DFT results

At the LAK on r²SCAN geometries level, an O atom (bonded to 2 In and 1 Ga at 1.84 to 2.18 Å) (the lower in coupling of 2 such) in indium gallium oxide (amorphous, 1 In per 1 Ga) (defect-free, quenched sample 3) (remark: such values missed their lab check; a learned potential made the glass) shows a C_Q(¹⁷O) of 4.28 MHz.
At the ωB97X-D3(BJ) level, the gas-phase reaction HN(CH3)2 + cyclo[NHSiH2NHSiH2] → CH3N(CH3)SiH2NHSiH2NH2 (second reactant: a molecular model of a silazane ring of two Si; surface modeled: silicon nitride) shows a Hirshfeld partial charge on Si at the reaction center of the product of 0.39 e.
According to rev-vdW-DF2//r²SCAN+rVV10, the reaction SiH2* → SiH* + H* (decomposition of an adsorbed fragment; the group's H moves to a surface Si atom that is two bonds from its site) bridging the two atoms of one dimer (Si and Si) on otherwise clean Si(001)-2×1, with one Ge atom in the nearest like top site that isn't bonded to the site (2.36 nm² cell) (remark: not checked against measurements; the path was followed in a higher electronic state) has a reaction energy (negative = exothermic) of 0.17 eV.
At the ωB97M-V//ωB97X-D3(BJ) level, the gas-phase ion-pair formation e⁻ + InMe(SiMe3) → In(SiMe3)⁺ + CH3⁻ + e⁻ (remark: not checked against measurements) shows a thermochemical threshold at 0 K of 7.74 eV.
According to ωB97M-V//ωB97X-D3(BJ), the gas-phase dissociative electron attachment e⁻ + MoCp(NH2)2 → MoCp(NH2) + NH2⁻ (remark: not checked against measurements; a ground state's spin is unsure) has a thermochemical threshold at 0 K of 2.51 eV.
According to rev-vdW-DF2 on r²SCAN+rVV10 geometries, one N2 molecule in organosilicate glass (SiCOH) with 25% of its bridges as Si-CH2-Si (Si32C16O48H32 model) (remark: not checked against measurements; the glass is a bond-switching model) has a median over 5 cells of the minimum solution energy (relative to the free gas, negative if bound) of -0.26 eV.
At the CCSD(T) with measured sublimation enthalpies and rev-vdW-DF2's formation energy of the solid level, the reaction Ni(dmap)2(g) + 4 SiH2I2(g) → NiSi2(s) + 2 CH3N(CH3)CH2C(CH3)O(g) + 2 SiI4(g) + 5 H2(g) (dmap: 1-dimethylamino-2-propoxide) shows an enthalpy of reaction at 298 K of -0.10 eV.
At the ωB97M-V/SMD//B3LYP-D4 with no outer waters level, the aqueous conversion of [Fe(NH3)5(H2O)]²⁺ (octahedral, quintet) to [Fe(NH3)5]²⁺ (trigonal bipyramidal, quintet) (balanced by liquid water) (remark: not checked against measurements) shows a ΔG° at 25 °C of 7.7 kJ mol⁻¹.